Relaxed structures from a DFT study of Mo on Ta's site at the ⟨100⟩ edge dislocation in Ta (Im-3m)

They can include metastable forms and reference structures, such as a clean host or a free molecule. Learned potentials proposed many of the starting structures, and made any amorphous part.

The defect in the perfect supercell (MoTa251), relaxed in PBEsol with the first 46 atoms held:
252
Lattice="22.9729 0 0 11.4865 20.8855 0 0 0 9.2825" pbc="T T T"
Ta 11.487 2.321 0
Ta 11.487 6.962 0
Ta 6.564 9.283 0
Ta 9.846 9.283 0
Ta 13.127 9.283 0
Ta 18.05 11.603 0
Ta 21.332 11.603 0
Ta 24.614 11.603 0
Ta 22.973 13.924 0
Ta 22.973 18.565 0
Ta 11.487 0 2.321
Ta 11.487 4.641 2.321
Ta 9.846 6.962 2.321
Ta 13.127 6.962 2.321
Ta 8.205 9.283 2.321
Ta 11.487 9.283 2.321
Ta 14.768 9.283 2.321
Ta 19.691 11.603 2.321
Ta 22.973 11.603 2.321
Ta 26.255 11.603 2.321
Ta 21.332 13.924 2.321
Ta 24.614 13.924 2.321
Ta 22.973 16.244 2.321
Ta 11.487 2.321 4.641
Ta 11.487 6.962 4.641
Ta 6.564 9.283 4.641
Ta 9.846 9.283 4.641
Ta 13.127 9.283 4.641
Ta 18.05 11.603 4.641
Ta 21.332 11.603 4.641
Ta 24.614 11.603 4.641
Ta 22.973 13.924 4.641
Ta 22.973 18.565 4.641
Ta 11.487 0 6.962
Ta 11.487 4.641 6.962
Ta 9.846 6.962 6.962
Ta 13.127 6.962 6.962
Ta 8.205 9.283 6.962
Ta 11.487 9.283 6.962
Ta 14.768 9.283 6.962
Ta 19.691 11.603 6.962
Ta 22.973 11.603 6.962
Ta 26.255 11.603 6.962
Ta 21.332 13.924 6.962
Ta 24.614 13.924 6.962
Ta 22.973 16.244 6.962
Mo 0 0 0
Ta 3.308 0 0
Ta 6.563 0 0
Ta 9.844 0 0
Ta 13.129 0 0
Ta 16.41 0 0
Ta 19.665 0.001 0.001
Ta 1.609 2.277 0
Ta 4.92 2.321 0
Ta 8.207 2.321 0
Ta 14.768 2.321 0
Ta 18.054 2.322 0
Ta 21.363 2.275 0.001
Ta 3.274 4.63 0
Ta 6.561 4.639 0
Ta 9.845 4.641 0
Ta 13.129 4.641 0
Ta 16.412 4.639 0
Ta 19.699 4.63 0
Ta 22.973 4.631 -0.001
Ta 4.922 6.96 0
Ta 8.205 6.962 0
Ta 14.769 6.961 0
Ta 18.052 6.96 0.001
Ta 21.332 6.958 0
Ta 24.614 6.957 0
Ta 16.41 9.281 0
Ta 19.691 9.281 0
Ta 22.973 9.282 0
Ta 26.255 9.282 0
Ta 8.205 11.605 0
Ta 11.487 11.604 0
Ta 14.769 11.604 0
Ta 27.897 11.605 0
Ta 9.846 13.929 0
Ta 13.128 13.928 0
Ta 16.408 13.926 0
Ta 19.69 13.924 0
Ta 26.255 13.924 0
Ta 29.539 13.927 0.001
Ta 18.048 16.247 0
Ta 21.331 16.245 0
Ta 24.615 16.245 0
Ta 27.898 16.247 0
Ta 11.487 16.256 0.001
Ta 14.761 16.256 0.001
Ta 31.186 16.257 0
Ta 13.097 18.611 0
Ta 16.406 18.564 0
Ta 19.692 18.566 0
Ta 26.253 18.565 0
Ta 29.54 18.564 0
Ta 32.851 18.61 0.001
Ta 1.61 0.001 2.282
Ta 4.919 0 2.324
Ta 8.206 0.001 2.321
Ta 14.767 -0.001 2.322
Ta 18.055 0 2.324
Ta 21.362 0.001 2.282
Ta 3.273 2.315 2.317
Ta 6.56 2.319 2.32
Ta 9.846 2.322 2.322
Ta 13.129 2.321 2.321
Ta 16.413 2.318 2.32
Ta 19.7 2.315 2.317
Ta 22.973 2.339 2.341
Ta 4.919 4.638 2.319
Ta 8.202 4.641 2.321
Ta 14.771 4.641 2.321
Ta 18.055 4.638 2.32
Ta 21.331 4.642 2.317
Ta 24.614 4.642 2.316
Ta 6.563 6.961 2.32
Ta 16.41 6.96 2.321
Ta 19.691 6.96 2.32
Ta 22.973 6.958 2.322
Ta 26.255 6.96 2.32
Ta 18.05 9.282 2.321
Ta 21.332 9.281 2.32
Ta 24.614 9.281 2.32
Ta 27.896 9.282 2.32
Ta 6.564 11.604 2.321
Ta 9.846 11.605 2.32
Ta 13.128 11.605 2.32
Ta 16.409 11.604 2.321
Ta 8.205 13.926 2.321
Ta 11.486 13.928 2.322
Ta 14.768 13.926 2.32
Ta 18.049 13.925 2.32
Ta 27.897 13.925 2.32
Ta 9.845 16.244 2.317
Ta 13.129 16.245 2.317
Ta 16.406 16.248 2.319
Ta 19.689 16.245 2.321
Ta 26.258 16.246 2.321
Ta 29.541 16.248 2.319
Ta 11.487 18.547 2.342
Ta 14.76 18.571 2.317
Ta 18.047 18.567 2.32
Ta 21.332 18.564 2.322
Ta 24.614 18.564 2.321
Ta 27.9 18.567 2.32
Ta 31.186 18.571 2.318
Ta 0 0 4.642
Ta 3.266 0.002 4.64
Ta 6.56 0.001 4.641
Ta 9.845 0 4.642
Ta 13.128 0 4.641
Ta 16.413 0 4.641
Ta 19.708 -0.001 4.642
Ta 1.642 2.316 4.641
Ta 4.917 2.317 4.641
Ta 8.201 2.32 4.641
Ta 14.773 2.32 4.641
Ta 18.057 2.315 4.642
Ta 21.33 2.316 4.642
Ta 3.278 4.638 4.641
Ta 6.561 4.639 4.641
Ta 9.845 4.641 4.641
Ta 13.128 4.641 4.641
Ta 16.413 4.639 4.642
Ta 19.695 4.638 4.642
Ta 22.972 4.643 4.641
Ta 4.923 6.959 4.641
Ta 8.203 6.961 4.641
Ta 14.77 6.961 4.641
Ta 18.051 6.959 4.642
Ta 21.331 6.966 4.641
Ta 24.615 6.965 4.641
Ta 16.409 9.283 4.642
Ta 19.691 9.283 4.641
Ta 22.973 9.283 4.641
Ta 26.255 9.283 4.641
Ta 8.205 11.604 4.642
Ta 11.486 11.603 4.641
Ta 14.768 11.603 4.641
Ta 27.896 11.603 4.642
Ta 9.845 13.921 4.642
Ta 13.129 13.92 4.642
Ta 16.408 13.927 4.641
Ta 19.689 13.925 4.641
Ta 26.257 13.925 4.641
Ta 29.538 13.927 4.641
Ta 11.487 16.243 4.642
Ta 14.764 16.249 4.641
Ta 18.047 16.247 4.641
Ta 21.331 16.245 4.641
Ta 24.614 16.245 4.641
Ta 27.899 16.247 4.641
Ta 31.182 16.248 4.642
Ta 13.13 18.57 4.641
Ta 16.403 18.571 4.641
Ta 19.687 18.566 4.641
Ta 26.259 18.566 4.641
Ta 29.544 18.57 4.641
Ta 32.818 18.57 4.642
Ta 22.972 2.34 6.941
Ta 11.488 18.548 6.943
Ta 1.611 0 7.001
Ta 4.919 0.001 6.959
Ta 8.206 0.001 6.961
Ta 14.767 0 6.961
Ta 18.055 0 6.958
Ta 21.364 0 7.002
Ta 3.274 2.315 6.965
Ta 6.56 2.319 6.963
Ta 9.846 2.321 6.961
Ta 13.128 2.322 6.961
Ta 16.413 2.319 6.963
Ta 19.7 2.315 6.966
Ta 4.919 4.638 6.963
Ta 8.203 4.64 6.962
Ta 14.771 4.641 6.962
Ta 18.054 4.638 6.963
Ta 21.331 4.642 6.966
Ta 24.615 4.642 6.966
Ta 6.563 6.961 6.963
Ta 16.41 6.961 6.963
Ta 19.691 6.96 6.963
Ta 22.973 6.958 6.96
Ta 26.255 6.96 6.962
Ta 18.05 9.282 6.962
Ta 21.332 9.281 6.963
Ta 24.614 9.281 6.963
Ta 27.896 9.282 6.962
Ta 6.564 11.604 6.963
Ta 9.846 11.605 6.963
Ta 13.127 11.605 6.963
Ta 16.409 11.604 6.962
Ta 8.205 13.926 6.962
Ta 11.487 13.928 6.961
Ta 14.768 13.926 6.963
Ta 18.049 13.926 6.962
Ta 27.897 13.925 6.963
Ta 9.845 16.244 6.967
Ta 13.129 16.245 6.966
Ta 16.405 16.248 6.963
Ta 19.688 16.246 6.962
Ta 26.258 16.245 6.961
Ta 29.541 16.248 6.963
Ta 14.761 18.572 6.966
Ta 18.047 18.568 6.963
Ta 21.331 18.564 6.961
Ta 24.614 18.564 6.961
Ta 27.9 18.567 6.963
Ta 31.187 18.572 6.965
